Simulation summary

Within r²SCAN, Ga3Pd7 (C2/m) is found to have a ΔEf of -0.59 eV/atom. Within B3LYP, ordered Mg0.5625Hg0.4375O (C2/m) (spin polarization neglected) is found to have a ΔEf of -1.70 eV/atom.